Within PBEsol, cubic CrCo2Ge [Fm-3m, No. 225] ((110) biaxial strain, ε = -1.5%) is found to have a N(E) within ~0.2 eV of E_F of 0.602 states/eV per atom, a mean carrier speed at the Fermi energy of 1.915 10⁵ m/s, a degree of spin polarisation around E_F of 96.70 %, a largest local magnetic moment (spin contribution) of 2.075 Bohr magnetons, a magnetocrystalline anisotropy K per atom (K > 0 for an easy axis) of 0.001 meV per atom and a magnetocrystalline anisotropy constant K (K > 0 for an easy axis) of 0.009 MJ/m³.